| formula | symmetry | case | theory | remark | surface energy [J/m²] |
|---|---|---|---|---|---|
| triclinic PtICl | P-1 | (1-30) surface plane | r2SCAN+rVV10 | - | 0.17 |
| orthorhombic Y<sub>2</sub>NiGaSi<sub>5</sub> | Amm2 | (113) surface plane, spin-unpolarized | DFT (r2SCAN) | - | 1.11 |
| tetragonal Ta<sub>4</sub>NiB | P4/nbm | (111) surface plane, spin-unpolarized | DFT (r2SCAN) | - | 2.90 |
| orthorhombic NaSr<sub>2</sub>O | Cmme | (011) surface plane | DFT (r2SCAN) | perhaps lowered by a distortion | 0.32 |
| triclinic Hf<sub>15</sub>WO<sub>32</sub> | P1 | (1-21) surface plane | DFT (r2SCAN) | - | 1.58 |
| rhombohedral ordered Mg<sub>0.5</sub>Hg<sub>0.5</sub>Te | R3m | (01-18) surface plane | DFT (r2SCAN) | - | 0.26 |
| orthorhombic WRh | Pmma | (111) surface plane | DFT (r2SCAN) | - | 2.95 |
| orthorhombic Th<sub>2</sub>Al<sub>3</sub>Si<sub>4</sub> | Cmce | (011) surface plane | DFT (r2SCAN) | - | 1.07 |